First-principles data

Compound; Symmetry; Theory; Remark; Result
Mn5PbCl12; C2/m, #12; r²SCAN+U+rVV10; -; "distance to the convex hull 31 meV per atom; crystal density 3.48 g/cm^3; formation energy with SOC -1.546 eV atom⁻¹"
SnInRhRu; Pmmm, #47; DFT-r2SCAN; -; "nearest-neighbour bond length d(Rh–In) 2.77 Å; nearest-neighbour bond length d(Ru–Sn) 2.77 Å"
2H-GdI2; -; r²SCAN+rVV10; -; nearest-neighbour bond length d(Gd–I) 3.13 Å
Cu2ZnMnS4; I-42m; DFT-r2SCAN; -; DOS at the Fermi level 0.34 per eV per atom
Sm(NH2SO3)3·2H2O; P-1; r²SCAN+rVV10; 4f levels left out; "distance to the convex hull 70 meV per atom; crystal density 2.86 g/cm^3"
FeF3; C2/m, #12; r²SCAN+U+rVV10; -; electron effective mass along [10−1] 31 m_0
D019 GaTi3; P6_3/mmc, #194; DFT-r2SCAN; -; "nearest-neighbour spacing d(Ti–Ti) 2.77 Å; nearest-neighbour bond length d(Ti–Ga) 2.81 Å"
In4La9; I4/m, #87; DFT-r2SCAN; -; magnetic moment 0.07 μB per atom
RuMn2V3; P4/mmm, #123; DFT-r2SCAN; -; formation enthalpy -0.26 eV atom⁻¹
GaZn2Au7; C2/c, #15; DFT-r2SCAN; -; formation enthalpy -0.13 eV atom⁻¹
CsTi3O19P5; Cm, #8; DFT-r2SCAN; -; energy separation between the two highest valence bands 0.05 eV
PdAg2TlF8; Cmmm, #65; DFT-HSE06; -; computed smallest valence-to-conduction band separation at the same k-point 1.66 eV
Ti3CO; C2/c, #15; DFT-r2SCAN; -; "average atomic basin volume of titanium from Bader analysis 11.5 Å3; average atomic basin volume of carbon from Bader analysis 13.1 Å3; average atomic basin volume of oxygen from Bader analysis 10.6 Å3"
Ca3IrN3; P63/m; DFT-r2SCAN; -; "Ir 5d orbital occupancy per atom 7.2; band center ε_5d − EF of occupied Ir states -4.20 eV; N 2p orbital occupancy per atom 4.5; band center ε_2p − EF of occupied N states -3.67 eV"
BiCa6O8; Fm-3m, #225; DFT-r2SCAN; -; TCW 34 K
MnRb2I4; P2_1/m, #11; r²SCAN+U+rVV10; -; "distance to the convex hull 0.0 meV per atom; crystal density 3.99 g/cm^3; formation energy with SOC -1.331 eV atom⁻¹"
MnMg2SbO6; P1, #1; r²SCAN+U; -; "distance to the convex hull 30 meV per atom; crystal density 5.03 g/cm^3; formation energy with SOC -2.323 eV atom⁻¹"
Ga8As7N; F-43m; DFT-r2SCAN; -; DOS at the Fermi level 0.061 per eV per atom
SrNa4F6; R-3c, #167; DFT-HSE06; -; computed electronic band gap 6.86 eV
Hg2SeIBr; C2/m, #12; r²SCAN+rVV10; -; "mean Bader charge on mercury atoms 0.49 e; mean Bader charge on selenium atoms -0.24 e; mean Bader charge on iodine atoms -0.35 e; mean Bader charge on bromine atoms -0.40 e"
C5H9N3; P2_1/c, #14; r²SCAN+rVV10; -; "nearest-neighbour bond length d(H–N) 1.04 Å; nearest-neighbour bond length d(C–H) 1.09 Å; nearest-neighbour bond length d(C–N) 1.30 Å"
Y5As2O10Br; C2/m, #12; DFT-r2SCAN; -; "mean Bader charge on yttrium atoms 2.25 e; mean Bader charge on arsenic atoms 1.72 e; mean Bader charge on oxygen atoms -1.39 e; mean Bader charge on bromine atoms -0.76 e"
Cs3RbZn2Sn2; Pm; r²SCAN shifted to the HSE06 gap; -; "589 nm refractive index for polarization 16° off the c-axis 2.98; RI at 589 nm (along b) 3.79; refractive index at 589 nm for light polarized at 37° to a 4.24"
RbNaFeBr4; P21; r²SCAN+U+rVV10; -; "largest magnetic moment from the spin density integrated over an atomic sphere 3.53 μ_B; avg. spin splitting (VBM − 1 eV to VBM) 0.010 eV; splitting between spin-up and spin-down bands averaged over the bottom 1 eV of empty states 0.004 eV; relative energy of the lowest-lying non-altermagnetic spin structure (lowest altermagnet taken as zero) -0.2 meV per magnetic atom"